| Compound | Case | Method | Remark | Result |
|---|---|---|---|---|
| fluorosilicate glass (SiOF) with 7% F (modelled as Si36F8O68) | reaction Si-F + HF → Si-F + HF of one molecule with one Si-F bond, at one 1.59 Å bond picked as typical, with the attacked Si bonded to 1 F and 3 O, and the leaving F to 1 Si | transition-state theory on r2SCAN+rVV10 | not checked against measurements; the glass is a bond-switching model; no tunnelling or back reaction | log10 of the pre-exponential factor in s⁻¹ at 25 °C, including the zero-point contribution 12.7; intrinsic rate constant at 400 °C with the molecule in place at the bond (log10 of the value in s⁻¹) -0.2; log10 of the reaction rate per bond in s⁻¹ at 400 °C, in equilibrium with the gas at 1 bar -2.8; log10 of the pre-exponential factor in s⁻¹ at 400 °C, including the zero-point contribution 11.9; intrinsic rate constant at 900 °C with the molecule in place at the bond (log10 of the value in s⁻¹) 4.6; log10 of the reaction rate per bond in s⁻¹ at 900 °C, in equilibrium with the gas at 1 bar 0.8 |
| porous organosilica glass (SiCOH) with Me/Si = 2/3 (simulation cell: Si27C18O45H54) | reaction Si-O + NH3 → Si-NH2 + H-O of one molecule with one Si-O bond, at one 1.63 Å bond picked for a low product, with the attacked Si bonded to 3 O and 1 C, and the leaving O to 2 Si at an angle of 138° to the bond | transition-state theory on r2SCAN+rVV10 | not checked against measurements; the glass is a bond-switching model; no tunnelling or back reaction | log10 of the pre-exponential factor in s⁻¹ at 25 °C, including the zero-point contribution 11.0; intrinsic rate constant at 400 °C with the molecule in place at the bond (log10 of the value in s⁻¹) -1.9; log10 of the reaction rate per bond in s⁻¹ at 400 °C, in equilibrium with the gas at 1 bar -4.7; log10 of the pre-exponential factor in s⁻¹ at 400 °C, including the zero-point contribution 10.8; intrinsic rate constant at 900 °C with the molecule in place at the bond (log10 of the value in s⁻¹) 3.4; log10 of the reaction rate per bond in s⁻¹ at 900 °C, in equilibrium with the gas at 1 bar -0.1 |
| hydrogenated amorphous SiCN with 39 atomic percent hydrogen (simulated as Si36N22C28H54) | reaction Si-N + HBr → Si-Br + H-N of one molecule with one Si-N bond, at one 1.76 Å bond picked for a low transition state, with the attacked Si bonded to 1 H, 1 N and 2 C, and the leaving N to 3 Si at angles of 112° and 128° to the bond | transition-state theory on r2SCAN+rVV10 | not checked against measurements; the glass is a bond-switching model; the molecule is no longer intact at the start; rough, as the saddle's unstable mode wasn't resolved; a higher saddle may lie on the way; no tunnelling or back reaction | log10 of the pre-exponential factor in s⁻¹ at 25 °C, including the zero-point contribution 12.3; intrinsic rate constant at 400 °C with the molecule in place at the bond (log10 of the value in s⁻¹) 6.7; log10 of the pre-exponential factor in s⁻¹ at 400 °C, including the zero-point contribution 12.5; intrinsic rate constant at 900 °C with the molecule in place at the bond (log10 of the value in s⁻¹) 9.2; log10 of the pre-exponential factor in s⁻¹ at 900 °C, including the zero-point contribution 12.5 |
| Si32P4O74 model of phosphosilicate glass with one phosphorus atom per eight silicon atoms | reaction P-O + HCl → P-Cl + H-O of one molecule with one P-O bond, at one 1.56 Å bond picked as typical, with the attacked P bonded to 4 O, and the leaving O to 1 P and 1 Si at an angle of 144° to the bond | transition-state theory on r2SCAN+rVV10 | not checked against measurements; the glass is a bond-switching model; other bonds change too; the highest of 2 saddles; rough, as the saddle's unstable mode wasn't resolved; a higher saddle may lie on the way; no tunnelling or back reaction | log10 of the pre-exponential factor in s⁻¹ at 25 °C, including the zero-point contribution 10.5; intrinsic rate constant at 400 °C with the molecule in place at the bond (log10 of the value in s⁻¹) -9.3; log10 of the reaction rate per bond in s⁻¹ at 400 °C, in equilibrium with the gas at 1 bar -13.1; log10 of the pre-exponential factor in s⁻¹ at 400 °C, including the zero-point contribution 11.1; intrinsic rate constant at 900 °C with the molecule in place at the bond (log10 of the value in s⁻¹) -0.4; log10 of the reaction rate per bond in s⁻¹ at 900 °C, in equilibrium with the gas at 1 bar -5.5 |
| organosilicate glass (SiCOH) with CH2 as a quarter of its bridges (modelled as Si32C16O48H32) | reaction Si-C + HCl → Si-Cl + H-C of one molecule with one Si-C bond, at one 1.87 Å bond picked for a low transition state, with the attacked Si bonded to 2 O and 2 C, and the leaving C to 2 H and 2 Si at angles of 108°, 108° and 120° to the bond | transition-state theory on r2SCAN+rVV10 | not checked against measurements; the glass is a bond-switching model; no tunnelling or back reaction | log10 of the pre-exponential factor in s⁻¹ at 900 °C, including the zero-point contribution 12.7 |
| Si44N62H26 supercell representing amorphous SiN:H with 20 at% H | reaction Si-H + HF → Si-F + H2 of one molecule with one Si-H bond, at one 1.49 Å bond picked as typical, with the attacked Si bonded to 1 H and 3 N, and the leaving H to 1 Si | transition-state theory on r2SCAN+rVV10 | not checked against measurements; the glass is a bond-switching model; no tunnelling or back reaction | log10 of the pre-exponential factor in s⁻¹ at 900 °C, including the zero-point contribution 13.1 |
| borophosphosilicate glass (BPSG) with 3 B and 2 P atoms per 14 Si atoms (Si28B6P4O75 cell) | reaction P=O + HF → P(F)-OH of one molecule with one P=O bond, at one 1.45 Å bond picked as typical, with the attacked P bonded to O at 1.45, O at 1.54, O at 1.57 and O at 1.60 Å, and the double bond's O to 1 P | transition-state theory on r2SCAN+rVV10 | not checked against measurements; the glass is a bond-switching model; other bonds change too; the highest of 2 saddles; no tunnelling or back reaction | log10 of the pre-exponential factor in s⁻¹ at 900 °C, including the zero-point contribution 12.3 |
| silicon-rich amorphous SiN:H network in which H makes up 13% of the atoms (Si52N56H16 cell) | reaction Si-N + NH3 → Si-NH2 + H-N of one molecule with one Si-N bond, at one 1.78 Å bond picked as typical, with the attacked Si bonded to 3 N and 1 Si, and the leaving N to 3 Si at angles of 116° and 122° to the bond | transition-state theory on r2SCAN+rVV10 | not checked against measurements; the glass is a bond-switching model; the attacked bond doesn't fully break; no tunnelling or back reaction | log10 of the pre-exponential factor in s⁻¹ at 900 °C, including the zero-point contribution 11.7 |
| bond-switch-generated a-SiO2 of normal density | reaction Si-O + H2O → Si-OH + H-O of one molecule with one Si-O bond, at one 1.62 Å bond picked for a low transition state, with the attacked Si bonded to 4 O, and the leaving O to 2 Si at an angle of 122° to the bond | transition-state theory on r2SCAN+rVV10 | not checked against measurements; the glass is a bond-switching model; the attacked bond doesn't fully break; no tunnelling or back reaction | log10 of the pre-exponential factor in s⁻¹ at 25 °C, including the zero-point contribution 14.8; intrinsic rate constant at 400 °C with the molecule in place at the bond (log10 of the value in s⁻¹) 7.0; log10 of the reaction rate per bond in s⁻¹ at 400 °C, in equilibrium with the gas at 1 bar 2.8; log10 of the pre-exponential factor in s⁻¹ at 400 °C, including the zero-point contribution 13.7; intrinsic rate constant at 900 °C with the molecule in place at the bond (log10 of the value in s⁻¹) 9.6; log10 of the reaction rate per bond in s⁻¹ at 900 °C, in equilibrium with the gas at 1 bar 3.8 |
| amorphous SiC:H with a hydrogen content of 42 at.% (simulation cell Si40C44H60) | reaction Si-Si + H2 → Si-H + H-Si of one molecule with one Si-Si bond, at one 2.4 Å bond picked for a low transition state, with the attacked Si bonded to 3 C and 1 Si, and the leaving Si to 3 C and 1 Si at angles of 96°, 101° and 118° to the bond | transition-state theory on r2SCAN+rVV10 | not checked against measurements; the glass is a bond-switching model; other bonds change too; the highest of 2 saddles; no tunnelling or back reaction | log10 of the pre-exponential factor in s⁻¹ at 900 °C, including the zero-point contribution 9.5 |
| amorphous silicon oxycarbide with 9% C and no H (modelled as Si42C10O64) | reaction Si-C + NH3 → Si-NH2 + H-C of one molecule with one Si-C bond, at one 1.96 Å bond picked for a low product, with the attacked Si bonded to 3 O and 1 C, and the leaving C to 4 Si at angles of 105°, 106° and 127° to the bond | transition-state theory on r2SCAN+rVV10 | not checked against measurements; the glass is a bond-switching model; other bonds change too; the highest of 3 saddles; includes the molecule's move from another atom, where it may react more easily; a higher saddle may lie on the way; no tunnelling or back reaction | log10 of the pre-exponential factor in s⁻¹ at 25 °C, including the zero-point contribution 14.1; intrinsic rate constant at 400 °C with the molecule in place at the bond (log10 of the value in s⁻¹) -3.3; log10 of the pre-exponential factor in s⁻¹ at 400 °C, including the zero-point contribution 13.1; intrinsic rate constant at 900 °C with the molecule in place at the bond (log10 of the value in s⁻¹) 3.4; log10 of the pre-exponential factor in s⁻¹ at 900 °C, including the zero-point contribution 12.8 |
| amorphous SiO2 (OH/Si = 1/6, modeled as Si36O75H6) | reaction Si-O + HF → Si-F + H-O of one molecule with one Si-O bond, at one 1.61 Å bond picked as typical, with the attacked Si bonded to 4 O, and the leaving O to 2 Si at an angle of 156° to the bond | transition-state theory on r2SCAN+rVV10 | not checked against measurements; the glass is a bond-switching model; rough, as the saddle's unstable mode wasn't resolved; the attacked bond doesn't fully break; no tunnelling or back reaction | log10 of the pre-exponential factor in s⁻¹ at 25 °C, including the zero-point contribution 12.8; intrinsic rate constant at 400 °C with the molecule in place at the bond (log10 of the value in s⁻¹) 3.1; log10 of the reaction rate per bond in s⁻¹ at 400 °C, in equilibrium with the gas at 1 bar -2.5; log10 of the pre-exponential factor in s⁻¹ at 400 °C, including the zero-point contribution 12.5; intrinsic rate constant at 900 °C with the molecule in place at the bond (log10 of the value in s⁻¹) 7.0; log10 of the reaction rate per bond in s⁻¹ at 900 °C, in equilibrium with the gas at 1 bar 0.8 |
| amorphous SiOCN with 11% H (modelled as Si40O40N18C10H14) | reaction Si-O + NH3 → Si-NH2 + H-O of one molecule with one Si-O bond, at one 1.62 Å bond picked as typical, with the attacked Si bonded to 3 O and 1 N, and the leaving O to 2 Si at an angle of 120° to the bond | transition-state theory on r2SCAN+rVV10 | not checked against measurements; the glass is a bond-switching model; the attacked bond doesn't fully break; no tunnelling or back reaction | log10 of the pre-exponential factor in s⁻¹ at 25 °C, including the zero-point contribution 11.8; intrinsic rate constant at 400 °C with the molecule in place at the bond (log10 of the value in s⁻¹) -12.0; log10 of the reaction rate per bond in s⁻¹ at 400 °C, in equilibrium with the gas at 1 bar -14.2; log10 of the pre-exponential factor in s⁻¹ at 400 °C, including the zero-point contribution 11.2; intrinsic rate constant at 900 °C with the molecule in place at the bond (log10 of the value in s⁻¹) -2.3; log10 of the reaction rate per bond in s⁻¹ at 900 °C, in equilibrium with the gas at 1 bar -6.0 |
| amorphous Si2N2O | reaction Si-O + H2 → Si-H + H-O of one molecule with one Si-O bond, at one 1.65 Å bond picked as typical, with the attacked Si bonded to 1 O and 3 N, and the leaving O to 2 Si at an angle of 115° to the bond | transition-state theory on r2SCAN+rVV10 | not checked against measurements; a learned potential made the glass; no tunnelling or back reaction | log10 of the pre-exponential factor in s⁻¹ at 25 °C, including the zero-point contribution 12.5; intrinsic rate constant at 400 °C with the molecule in place at the bond (log10 of the value in s⁻¹) -7.2; log10 of the reaction rate per bond in s⁻¹ at 400 °C, in equilibrium with the gas at 1 bar -17.6; log10 of the pre-exponential factor in s⁻¹ at 400 °C, including the zero-point contribution 12.4; intrinsic rate constant at 900 °C with the molecule in place at the bond (log10 of the value in s⁻¹) 1.1; log10 of the reaction rate per bond in s⁻¹ at 900 °C, in equilibrium with the gas at 1 bar -7.3 |